DFT results

[r2SCAN+rVV10 on rescaled r2SCAN geometries] cobalt monosilicide (CoSi) (space group P2₁3), one N atom captured by the Co monovacancy (remark: not checked against measurements): log10 of the vacancy concentration per host atom required to trap 50% of the N at 100 °C = -11.2, log10 of the vacancy concentration per host atom required to trap 50% of the N at 400 °C = -6.4, log10 of the vacancy concentration per host atom required to trap 50% of the N at 800 °C = -4.2
[PBEsol on rescaled r2SCAN geometries] tungsten carbide (WC) (space group P6̄m2), one N atom captured by the C monovacancy (remark: not checked against measurements): log10 of the vacancy concentration per host atom required to trap 50% of the N at 100 °C = -103.7, log10 of the vacancy concentration per host atom required to trap 50% of the N at 400 °C = -57.6, log10 of the vacancy concentration per host atom required to trap 50% of the N at 800 °C = -36.3